Simulation summary

| Compound | Symmetry | Case | Method | Result |
|---|---|---|---|---|
| NiAs-type NiS | - | - | rSCAN | density of states within about 0.2 eV of the Fermi level 0.629 states/eV per atom |
| orthorhombic CSe2 | #64 | at 4 GPa | GW (G0W0 from HSE06) | calculated band gap 2.50 eV |
| orthorhombic Cu2ZnGeS4 | #40 | - | PBEsol | energy of formation -0.48 eV/atom |
| cubic LiZrPdAl | #216 | - | PBEsol | volume 15.7 Å³/atom |
| cubic Li2CaGe | #225 | - | vdW-DF-C09 | density of states within about 0.2 eV of the Fermi level 0.073 states/eV per atom; shear modulus (Hill average) 34.74 GPa; Young's modulus (Hill average) 81.65 GPa; elastic constant C11 74.87 GPa; elastic constant C12 25.37 GPa; elastic constant C44 43.61 GPa |
| monoclinic Cd2SnS3 | #12 | ordered, space group C2/m | r2SCAN | volume 21.7 Å³/atom |
| tetragonal TaMo3Ru10Co2 | #139 | at 10 GPa | r2SCAN | calculated band gap 0.00 eV |
| trigonal SrCa3Cu4 | #156 | uniaxial strain ε = -2% along [1-100] | HSEsol | calculated band gap 0.00 eV |